First-principles data

## SrFe2(SO3)4 (space group P2/m)
r²SCAN+U results
net magnetic moment μ: 0.00 μ_B/atom

## Ga4 La3 Sc2 (space group No. 12)
r2SCAN results
electric field gradient (EFG) V$_{zz}$ at scandium nuclei: -1.76 ×10²¹ V/m²
η$_Q$(Sc): 0.54
unsigned quadrupole coupling constant (QCC) of Sc: 9.36 MHz
frequency of the uppermost Sc NQR line: 1.94 MHz

## In1 Ir2 Mg2 Rh1 Y3 (space group No. 38)
r2SCAN results
average volume per atom: 20.7 A^3/atom

## As2 Si1 Te4 (space group No. 166)
r²SCAN+rVV10 results
resistivity × MFP, worst axis: 522 ×10⁻¹⁶ Ω m²

## Sc5ZrAl4 (space group P4/mmm)
r2SCAN results
free-carrier plasma frequency: 2.87 eV
root mean square (RMS) electron velocity on the Fermi surface: 3.26 ×10⁵ m/s
ρ$_{0λ}$ product: 21.2 ×10⁻¹⁶ Ω m²
lowest plasma frequency ω$_p$: 1.75 eV
maximum Drude plasma frequency: 3.30 eV
resistivity–mean free path product along the best axis: 16.7 ×10⁻¹⁶ Ω m²

## Nb6 Sn6 Zr1 (space group No. 191)
r2SCAN results
electric field gradient (EFG) V$_{zz}$ at zirconium nuclei: -4.34 ×10²¹ V/m²
η$_Q$(Zr): 0.00
unsigned quadrupole coupling constant (QCC) of Zr: 18.5 MHz
frequency of the uppermost Zr NQR line: 5.54 MHz
electric field gradient (EFG) V$_{zz}$ at niobium nuclei: -12.3 ×10²¹ V/m²
η$_Q$(Nb): 0.81

## As2 Ga1 In2 Ni7 (space group No. 12)
r2SCAN results
Ni 3d partial density of states at the Fermi level per eV per Ni atom: 0.36
In 5s partial density of states at the Fermi level per eV per In atom: 0.13
In 5p partial density of states at the Fermi level per eV per In atom: 0.26
Ga 4s partial density of states at the Fermi level per eV per Ga atom: 0.039
Ga 4p partial density of states at the Fermi level per eV per Ga atom: 0.13
As 4s partial density of states at the Fermi level per eV per As atom: 0.042

## C8H10N8O2 (space group P21/c)
r²SCAN+rVV10 results
hull distance: 240 meV/atom
atomisation energy per atom: 4.74 eV atom⁻¹
mass density: 1.64 g/cm³

## Ni3Ir2Pt2 (space group C2/m)
r2SCAN results
μ$_{0M}$: 0.52 T
spin polarization ratio at the Fermi level: -34 %

## Na4LiCe3O8 (space group R-3m)
r²SCAN+U results
μ$_{0M}$: 0.051 T
spin polarization ratio at the Fermi level: 100 %

## Rb4Ca3Cl10 (space group I4/mmm)
r²SCAN+rVV10 results
mean atoms-in-molecules (AIM) charge on Rb: 0.89 e
mean atoms-in-molecules (AIM) charge on Ca: 1.58 e
mean atoms-in-molecules (AIM) charge on Cl: -0.83 e

## Ag1 Al1 F6 Ni1 (space group No. 163)
r²SCAN+U results
mean Ag Bader volume: 20.4 Å3
mean Ni Bader volume: 9.1 Å3
mean Al Bader volume: 3.0 Å3
mean F Bader volume: 14.0 Å3

## Ru2 Sc1 Sn1 (space group No. 123)
r2SCAN results
resistivity × MFP, worst axis: 14.3 ×10⁻¹⁶ Ω m²

## C$_7$H$_7$ClCuNO (space group No. 14)
r²SCAN + SOC results
valence-band spin splitting: 0.00 meV
linear spin-splitting coefficient for holes: 0.00 eV Å
conduction-band spin splitting: 0.00 meV
spin-splitting coefficient α$_{CB}$: 0.00 eV Å

## B1 Ni6 Si2 (space group No. 189)
r2SCAN results
modulus of elasticity in shear: 86.7 GPa
Young's modulus E: 232 GPa
Poisson ratio (ν): 0.34
mass density: 7.73 g/cm³
inverse volume compressibility: 231 GPa
universal anisotropy index A^U: 1.9

## Mg1 Pd6 Sb2 (space group No. 12)
r2SCAN results
DOS at the Fermi level: 0.39 per eV per atom

## Tl2HgReCl8 (space group P-1)
r²SCAN+rVV10 results
n(Tl 6s) per atom summed over filled states: 2.0
occupied Tl 6s band centre relative to the VBM: -3.46 eV
n(Tl 6p) per atom summed over filled states: 0.8
n(Hg 5d) per atom summed over filled states: 9.9
occupied Hg 5d band centre relative to the VBM: -6.67 eV
n(Re 5d) per atom summed over filled states: 5.0

## Br4 Ca1 Cd1 (space group No. 12)
r²SCAN + SOC results
valence-band spin splitting: 0.00 meV
linear spin-splitting coefficient for holes: 0.00 eV Å
conduction-band spin splitting: 0.00 meV
spin-splitting coefficient α$_{CB}$: 0.00 eV Å

## Au1 Co1 F6 (space group No. 2)
r²SCAN+U+rVV10 results
elastic stiffness C45: -0.3 GPa
elastic stiffness C46: -8.2 GPa
elastic stiffness C56: -14.6 GPa

## Ca1 Mg2 Y1 (space group No. 123)
r2SCAN results
electric field gradient (EFG) V$_{zz}$ at magnesium nuclei: 0.10 ×10²¹ V/m²
η$_Q$(Mg): 0.00
unsigned quadrupole coupling constant (QCC) of Mg: 0.470 MHz
frequency of the uppermost Mg NQR line: 0.141 MHz

## Au1 Pt1 Se2 Y4 (space group No. 10)
r²SCAN+rVV10 results
minimum yttrium–platinum bond distance d$_{min}$: 2.84 Å
minimum yttrium–gold bond distance d$_{min}$: 2.88 Å
minimum yttrium–selenium bond distance d$_{min}$: 2.92 Å

## B1 Cu1 Ir1 (space group No. 43)
r2SCAN results
elastic stiffness C44: 42.5 GPa
elastic stiffness C55: 115 GPa
elastic stiffness C66: 67.6 GPa

## Y4AgZn3 (space group P4/mmm)
r2SCAN results
imaginary part of the interband dielectric function at 3 eV: 12
imaginary part of the interband dielectric function at 5 eV: 4.4

## Co5 Pt1 (space group No. 189)
r2SCAN results
mean ε2 over 800–2500 nm (interband only, no Drude term): 36

## Co1 Ni9 V2 (space group No. 123)
r2SCAN results
average volume per atom: 10.8 A^3/atom

## ordered Cs$_{1.5}$K$_{0.5}$CuAs (space group No. 6)
r²SCAN+rVV10 results
minimum copper–arsenic bond distance d$_{min}$: 2.31 Å
minimum potassium–arsenic bond distance d$_{min}$: 3.50 Å
minimum cesium–arsenic bond distance d$_{min}$: 3.56 Å
minimum cesium–copper bond distance d$_{min}$: 3.57 Å
minimum cesium–potassium bond distance d$_{min}$: 3.59 Å

## Bi1 F7 Ga2 O1 (space group No. 44)
r2SCAN results
computed minimum direct band gap with spin-orbit coupling: 4.47 eV

## Ag8 Zn1 (space group No. 139)
r2SCAN results
absorption cross section per unit volume of a small sphere in water from 400 to 700 nm: 51 μm²/μm³
absorption cross section per unit volume of a small sphere in water from 700 to 1350 nm: 0.53 μm²/μm³

## Na4NiRuO6 (space group C2)
r²SCAN+U results
effective mass of electrons: 15.00 m_e

## Au1 Ba1 Sc1 Te3 (space group No. 62)
r²SCAN+rVV10 results
effective mass of electrons: 0.81 m_e

## Br6 Cd1 K1 V1 (space group No. 15)
r²SCAN+U+rVV10 results
formation energy: -1.23 eV atom⁻¹

## Cu1 Ga4 Rh1 (space group No. 141)
r2SCAN results
formation energy: -0.30 eV atom⁻¹